Calculated properties

## NdLu3Ti4O14 (space group R32, #155)
DFT (PBEsol) results
E_form: -3.36 eV atom⁻¹

## La3TiN4F (space group I4/mcm, #140)
r2SCAN meta-GGA results
magnetization M: 0.00 μ_B/atom